Calculations on a neutral Sc vacancy in CaScCuS2Te (space group Cmcm) (36-atom cell) with HSE yield a calculated widest gap near the Fermi level of 1.038 eV and a calculated gap between filled and empty levels of 0.000 eV.
Calculations on orthorhombic Pd₄AgAu₃Zn₂ (space group Amm2) with GGA-PBEsol yield a formation energy of -0.3 eV per atom.